First-principles data

With r2SCAN, we obtain for Zr diffusion by exchange with a vacancy in cubic niobium monocarbide [#225] (substituting for Nb, as a complex with a vacant Nb site) a Bader charge on Zr in the most stable configuration of 1.98 e, a magnetic moment of Zr in the lowest-energy state of 0 Bohr magnetons, a relaxation volume Ω_rel of the lowest-energy state of 0.1 Å^3 and a shortest Zr-C distance in the lowest-energy state of 2.28 Å.

Calculations on a pair made of a Cl substitutional on O and a Si substitutional on Zr in baddeleyite (zirconium dioxide) (q = +1, 3-fold coordinated O site, host O–Zr bond lengths 2.05–2.16 Å) with r2SCAN yield a net Bader charge of one zirconium atom located 3.3 Å from the centre of the defect of 2.62 e, a net Bader charge of one oxygen atom located 3.3 Å from the centre of the defect of -1.35 e, a net Bader charge of one zirconium atom located 3.5 Å from the centre of the defect of 2.60 e, a net Bader charge of one oxygen atom located 3.6 Å from the centre of the defect of -1.30 e, a net Bader charge of one oxygen atom located 3.9 Å from the centre of the defect of -1.29 e and a net Bader charge of one oxygen atom located 4.0 Å from the centre of the defect of -1.31 e.

Calculations on one Zr atom on a free-standing 1H-WS2 monolayer with an S tetravacancy, two adjacent sites vacant in both the top and bottom faces (at its adsorption site) with r2SCAN+rVV10 yield a Bader charge of Zr of 1.31 e, a site-projected moment of Zr (Hirshfeld scheme) of 0.00 Bohr magnetons, a total spin moment M_tot of 0.0 Bohr magnetons, a minimum Zr–S distance of 2.64 Å and a minimum Zr–W distance of 2.67 Å.

With r2SCAN, we obtain for Zr_i diffusion in cubic tungsten mononitride [#221] a Bader charge on Zr in the most stable configuration of 1.98 e, a magnetic moment of Zr in the lowest-energy state of 0 Bohr magnetons, a relaxation volume Ω_rel of the lowest-energy state of 11.2 Å^3 and a shortest Zr-N distance in the lowest-energy state of 2.17 Å.

With r2SCAN, we obtain for a Zr substitutional on Si in hexagonal titanium silicocarbide [#194] a Bader charge on Zr of 0.39 e, a μ(Zr) of 0 Bohr magnetons, a trace of the relaxation volume tensor of 7.0 Å^3, a minimum Zr-Ti distance of 2.77 Å and a minimum Zr-Si distance of 2.98 Å.

With r2SCAN, we obtain for Zr migration by the vacancy mechanism in Nb2N [P-31m] (on Nb's site, paired with a vacancy of Nb) a Bader charge on Zr in the most stable configuration of 1.46 e, a magnetic moment of Zr in the lowest-energy state of 0 Bohr magnetons, a relaxation volume Ω_rel of the lowest-energy state of -0.8 Å^3 and a shortest Zr-N distance in the lowest-energy state of 2.16 Å.

With r2SCAN, we obtain for a pair made of a N substitutional on O and an Y substitutional on Hf in ordered Hf0.5Zr0.5O2 [#7] (ferroelectric orthorhombic phase with alternating (001) planes of Hf and Zr, q = 0, at the O site neighboring 2 Zr at 2.04–2.16 Å and 1 Hf at 2.13 Å) a net Bader charge of one zirconium atom located 2.8 Å from the centre of the defect of 2.62 e, a net Bader charge of one hafnium atom located 3.1 Å from the centre of the defect of 2.64 e, a net Bader charge of one oxygen atom located 3.1 Å from the centre of the defect of -1.36 e, a net Bader charge of one oxygen atom located 3.3 Å from the centre of the defect of -1.32 e, a net Bader charge of one oxygen atom located 3.5 Å from the centre of the defect of -1.34 e and a net Bader charge of one oxygen atom located 3.8 Å from the centre of the defect of -1.32 e.

With r2SCAN, we obtain for an Zr atom inserted into amorphous Pd80Si20 (initially placed in the largest voids and relaxed, averaged over sites) (remark: a learned potential made the glass) a QTAIM charge of Zr at the equilibrium position of 1.82 e, a Bader volume of Zr at its equilibrium site of 12.4 Å^3, a Zr magnetic moment at the energy minimum of 0 Bohr magnetons and a minimum interatomic distance to Zr at its resting site of 2.60 Å.

Calculations on an Zr atom inserted into amorphous InGaZnO4 (charge: +4, configurational average over supercells) with r2SCAN (remark: a learned potential made the glass) yield a Bader net charge qB of Zr at the initial site of the migration path of 2.69 e, a net magnetic moment (spin) before the hop of 0.0 Bohr magnetons, a nearest-neighbour distance of Zr in the initial state of migration of 1.99 Å and a strain energy of the glass in the initial state of migration of 7.44 eV.

With r2SCAN, we obtain for an extra Zr atom in amorphous Ti35Al15N50 (relaxed from the largest voids, mean over sites) (remark: a learned potential made the glass) a net atomic charge of Zr from Bader analysis, saddle point of the easiest hop of 1.83 e, a Bader volume of Zr at the saddle point of the lowest-barrier hop of 13.6 Å^3, a m_Zr at the transition state (TS) of the lowest-barrier hop of 0.1 Bohr magnetons and a nearest-neighbour distance of Zr at the saddle point of the lowest-barrier hop of 2.11 Å.